Computed values

With r2SCAN meta-GGA, we obtain for AlSbO4 (Cmmm) a bulk over shear modulus of 1.68, a longitudinal sound speed of 8.38 km/s, a transverse sound speed of 4.83 km/s, a mean sound speed of 5.36 km/s, a Debye temperature of 736 K and a minimum lattice thermal conductivity of 2.1 W/(m K). With r2SCAN meta-GGA, we obtain for Zr8Ni3Au (#21) a states at the Fermi level per eV per atom of its element (Zr 4d) of 1.02, a states at the Fermi level per eV per atom of its element (Ni 3d) of 0.35 and a states at the Fermi level per eV per atom of its element (Au 5d) of 0.085. Calculations on Ca2Rh3AlSi4 (#115) with r2SCAN meta-GGA yield a colour CIELAB (L*) of 78, a colour CIELAB (a*) of 7, a colour CIELAB (b*) of 13 and a colour CIELAB (C*) of 15. With r2SCAN meta-GGA, we obtain for Zr6RhIn2 (P-62m) a volume of 22 Å³ per atom.